Calculated properties

Within HSE, Bi4RhGe5O18 (P1) is found to have a theoretical electronic band gap of 2.37 eV. Within r²SCAN, Zr$_3$TiFe$_8$ (R3m) is found to have a theoretical electronic band gap of 0.00 eV. Al$_2$SiS (I$\bar{4}$2d) was studied in HSE06+D3, where its theoretical electronic band gap equals 1.68 eV. Within r²SCAN, ScZr$_2$N$_3$ (P6$_3$mc) is found to have a theoretical electronic band gap of 0.00 eV.